DFT results

[r²SCAN] LaScRu2O6 in R3: E_f = -2.31 eV/atom
[MACE-MPA-0 (machine-learned potential)] Sn2Ge4TeS5 in Pm (remark: doubtful: it relaxed to a cell whose proportions differ from the given one's by over 8%): E_f = -0.25 eV/atom
[AM05] ordered PbSe0.25Te0.75 in Cmmm: E_f = -0.41 eV/atom
[r²SCAN] Y3Ag2In in P4/mmm: E_f = -0.44 eV/atom
[rVV10] zirconium(IV) sulfide (ZrS2) in R-3m, two-dimensional structure, 1L: E_f = -1.62 eV/atom
[N12] Ti2Pd2GaSb in I-42d: E_f = -0.54 eV/atom
[r2SCAN+D3(BJ)-ATM] TaMo3Ge4Si4 in Pm: E_f = -0.30 eV/atom
[r²SCAN] MgTi4N5 in Immm: E_f = -1.81 eV/atom
[BEEF-vdW] Si2Ge3C3 in Cm: E_f = 0.40 eV/atom
[HSE] NiAu2Sb6 in P-31m (remark: doubtful: it includes the strain energy of another functional's geometry): E_f = -0.04 eV/atom
[r2SCAN-L] La3CuGeS7 in P63 (remark: doubtful: it includes the strain energy of another functional's geometry): E_f = -1.77 eV/atom
[r²SCAN] Cu2NiIn in Cmcm: E_f = -0.04 eV/atom
[GGA-PBEsol] YPt2Al in P63/mmc: E_f = -1.17 eV/atom
[r2SCAN+D3(BJ)] MgCu2SnTe4 in P-42m: E_f = -0.34 eV/atom
[SevenNet-l3i5 (machine-learned potential)] Ta2RuCo3Ni2 in Cmmm: E_f = -0.27 eV/atom
[r²SCAN] ordered Cs0.5K0.5ZnSb0.5P0.5 in C2/m: E_f = -0.51 eV/atom